CaAl₂S₄ (calcium thioaluminate) (No. 97); WC; formation energy -1.42 eV per atom
AuNaS₂ (No. 127); PBEsol+D3(BJ); formation energy -0.54 eV per atom
TlSrCsCl₆ (No. 149); MACE-MPA-0 (machine-learned potential); formation energy -1.73 eV per atom
MoSiSb (No. 107); DFT-HSE06 (remark: doubtful: it includes the strain energy of another functional's geometry); formation energy 0.07 eV per atom
CuPtRhNb (No. 119); DFT (LDA); formation energy -0.48 eV per atom
CrTiSi₃C₅ (No. 156); MS2 (remark: doubtful: it includes the strain energy of another functional's geometry); formation energy 0.05 eV per atom
Pt8AgAu (P2/m); DFT (LDA) (remark: doubtful: it includes the strain energy of another functional's geometry); formation energy 0.02 eV per atom
ScZrRu2 (P4/mmm); DFT (LDA); formation energy -0.65 eV per atom
MoWV₂Si₄ (No. 25); DFT (LDA) (remark: doubtful: it includes the strain energy of another functional's geometry); formation energy -0.29 eV per atom
ZnIrLaCa (No. 38); BLYP; formation energy -0.68 eV per atom
AlNiTa₄ (No. 97); DFT-r2SCAN; formation energy -0.20 eV per atom
Fe₂YP₂ (No. 139); DFT-HSE06; formation energy -0.63 eV per atom
Sn₂Zn (No. 225); DFT-r2SCAN; formation energy 0.15 eV per atom
MgSb2 (Immm); PET-MAD-S 1.6 (machine-learned potential); formation energy -0.11 eV per atom
CSi₃ (No. 8); DFT-r2SCAN; formation energy 0.13 eV per atom
Y₆TeO₁₂ (No. 148); mBEEF (remark: doubtful: it includes the strain energy of another functional's geometry); formation energy -3.48 eV per atom
Li2MgSnTe4 (P2/m); DFT-PBEsol; formation energy -0.61 eV per atom
RhAgCs₂F₆ (No. 225); DFT-r2SCAN; formation energy -2.28 eV per atom
Pt₂ZrHfSe₄Te₄ (No. 12); r2SCAN+rVV10; formation energy -0.71 eV per atom
Cu₂CaP (No. 119); TM; formation energy -0.34 eV per atom
AgC₄N₃ (silver tricyanomethanide) (No. 46); r2SCAN+rVV10 (remark: doubtful: it includes the strain energy of another functional's geometry); formation energy 0.46 eV per atom
LaRh2Pd4 (I4/mmm); DFT-r2SCAN; formation energy -0.41 eV per atom
stannite copper zinc germanium selenide; DFT-HSE06; formation energy -0.49 eV per atom
YFCl₂ (No. 194); vdW-DF3-opt1; formation energy -3.12 eV per atom
AuBaGe (No. 194); r2SCAN+rVV10 (remark: doubtful: it includes the strain energy of another functional's geometry); formation energy -0.73 eV per atom
GaAl₃Ba₂Te₈ (No. 111); N12; formation energy -0.79 eV per atom
PtIrGeSi (No. 31); optB86b-vdW; formation energy -0.55 eV per atom
PtMo₃Nb₂Ta₂ (No. 47); DFT-PBEsol; formation energy -0.26 eV per atom
Ir2AuZn4 (Cmmm); DFT-r2SCAN; formation energy -0.27 eV per atom
AgBS₂ (No. 122); PET-OMAD-S (machine-learned potential); formation energy -0.30 eV per atom
TiVW2 (Cmmm); MACE-MPA-0 (machine-learned potential); formation energy -0.03 eV per atom
Ga₃RhY₂ (No. 8); DFT-r2SCAN; formation energy -0.84 eV per atom